Within PBEsol on r2SCAN geometries, Ir migration by the vacancy mechanism in TaC (Fm-3m) (on Ta's site, paired with a vacancy of Ta) (remark: not checked against measurements; activation energies built on it missed their lab check) is found to have a 3D migration barrier of 4.89 eV and a highest transition-state energy among the impurity hops, referenced to the ground-state impurity–vacancy complex of 2.50 eV.